Computed values

Formula & Symmetry & Case & Theory & Remark & Result \\
\hline
Cu4Mg4NiO9 & Cm & (201) surface & DFT (r2SCAN) & - & surface energy per unit area 0.95 J/m2 \\
Sr10Nb6O25 (strontium niobium oxide) & P-6, no. 174 & - & r2SCAN+rVV10 & - & ΔEf -3.14 eV atom⁻¹ \\
Ta2W6CoAl intermetallic & P2/m, no. 10 & - & DFT (r2SCAN) & the magnetic order is undecided & maximum local magnetic moment 1.49 Bohr magnetons; net magnetization 0.00 T; abs(P(EF)) 0.00 %; FM stabilisation energy against the most favourable competing order -2 meV per magnetic atom \\
RbCuAu4 intermetallic & P-6m2, no. 187 & - & DFT (r2SCAN) & - & ΔEf -0.15 eV atom⁻¹ \\
Zr3NiPt2 & Cmcm & - & DFT (r2SCAN) & - & density ρ 10.91 g/cm³; decomposition energy ΔEd (compound minus competing phases) 16 meV per atom; cohesive energy of the solid 6.45 eV atom⁻¹; N(EF) 0.41 per eV per atom \\
NS2AsF6 & C2/m, no. 12 & - & hybrid DFT (HSE06) & - & theoretical energy gap 3.33 eV \\
Sc4C3 & I-43d & (100) surface, atoms: as cut & r2SCAN+rVV10 & - & ionization potential (semilocal DFT) 3.86 eV; depth of the conduction band minimum below the vacuum level in semilocal DFT 3.32 eV \\
BiGeTe3 & Cmc2_1, no. 36 & - & r2SCAN+rVV10 & - & density ρ 6.42 g/cm³; decomposition energy ΔEd (compound minus competing phases) -28 meV per atom; cohesive energy of the solid 2.99 eV atom⁻¹ \\